With GFN1-xTB (tight binding), we obtain for wurtzite carborundum (B4-type starting model) a total-energy difference E − E_R3m of 25.82 meV atom⁻¹.